DFT results

face-centered cubic Cu(100) with randomly deposited, annealed Cl at an areal density of 3.9 atoms/nm², mean value from 2 model surfaces, 102 Å² per periodic surface cell by PBEsol + Boltzmann transport (remark: the same calculation in r2SCAN missed its lab check; the samples are probably one ordered structure) → diffusivity of surface scattering, 1 - p (0 if perfectly specular) 0.540, slope of film resistivity versus inverse thickness per surface, thick-film limit 6.19 μΩ cm nm
layered hexagonal phase of Ga0.75Sc0.25N with an indium cation fraction of 8.33%, constrained to stay flat, σ = 0, single SQS configuration, Ga32Sc12In4N48 by DFT-PBEsol (remark: not checked against measurements) → energy referenced to the wurtzite polymorph 241.8 meV per formula unit
reaction Ti(N(CH3)2)3(Cp)* → Ti(cyclo[CCHCHCHCH])(N(CH3)2)3* + H* on Si-terminated TiSi(210) (axes b < c < a) by RPBE//rev-vdW-DF2 (remark: the barrier may be too low, as DFT didn't follow the whole path; the reactant is unbound in this method, so this means little) → activation energy (Ea) relative to the adsorbed reactant state 1.29 eV
N2H4(a) → 2 NH2(a) over Ni(111) by harmonic transition-state theory on r2SCAN+rVV10//rev-vdW-DF2 (remark: the same calculation in rev-vdW-DF2 missed its lab check on barriers) → log10 kf(200 °C) in s⁻¹ 8.0, log10 kf(300 °C) in s⁻¹ 9.0, log10 kf(400 °C) in s⁻¹ 9.7, lg(k_rev/s⁻¹) at 300 °C, site-normalised, unit coverages -5.8, log10 of the reactive sticking probability at 300 °C 0.0
amorphous InGaZnO4 with a low mass density of 5.24 g cm⁻³, In atom (bonded to 5 O and 1 H; to 5 O without the defect; 1.90 Å from the defect) at interstitial H (charge -1; as H on metal; nearest metals Zn at 1.8 Å, In at 1.9 Å, Zn at 2.7 Å, Ga at 2.7 Å and In at 2.8 Å) by HSE06 on r2SCAN geometries (remark: such values missed their lab check, which had only other elements; a learned potential made the glass; usually not the lowest form at this charge; includes a lasting rearrangement of the glass; the sign means little, as η is near 1) → indium-115 quadrupolar coupling C_Q 193 MHz
β-gallium(III) oxide in C2/m, complex formed by lithium incorporated on the gallium sublattice and fluorine incorporated on the oxygen sublattice (LiGa–FO), most favourable atomic arrangement for each defect charge by DFT-HSE06 (remark: not checked against measurements) → hydrostatic strain-induced shift in formation energy for charge state q = -1 at ΔV/V = -1.5%, with EF at the valence band maximum 5 meV, hydrostatic strain-induced shift in formation energy for charge state q = -1 at ΔV/V = +1.5%, with EF at the valence band maximum -14 meV, change in defect formation energy at -2% biaxial strain in the (001) plane for charge state -1, with the Fermi level at the VBM -16 meV, change in defect formation energy at +2% biaxial strain in the (001) plane for charge state -1, with the Fermi level at the VBM -136 meV, ΔE^f (q = -1, EF = Ev, σ ∥ [100], ε = -1%) -2 meV, ΔE^f (q = -1, EF = Ev, σ ∥ [100], ε = +1%) -2 meV
reactant-side complex (gas-phase ligand exchange, NbBr5 + Al(CH3)2Cl → NbBr4Cl + Al(CH3)2Br), calculated as a singlet by ωB97X-D3(BJ) → niobium–bromine distance for the bond that the reaction cleaves 2.56 Å, Mayer bond order of the Nb–Br bond broken in the reaction 0.86, aluminum–chlorine distance for the bond that the reaction cleaves 2.14 Å, Mayer bond order of the Al–Cl bond broken in the reaction 1.04, Nb-Cl internuclear distance for the bond formed in going from reactants to products 4.83 Å, Mayer bond order of the new Nb–Cl bond made by the reaction 0.00
water attack on cluster-modeled AlN (Al(OH)2(H2O)-NHAl(OH)2(H2O)) with Al-N bond rupture in aqueous solution, pure-water hydrolysis, 3 explicit water molecules added by DLPNO-CCSD(T)/CBS//B3LYP-D4 plus ωB97M-V/SMD solvation (remark: this method missed its lab check; the change with temperature is unreliable; the metal has fewer neighbors than in many solids, so may react far more easily than its film; the metal may hold too few waters; ωB97M-V's barriers on metals are below measured ones; forms with a further bridge, which can be much lower, were left out) → log10 k (Eyring, per bond, k in s⁻¹, 80 °C, pure water) 3.0, log10 k (Eyring, per bond, k in s⁻¹, 160 °C, pure water) 3.1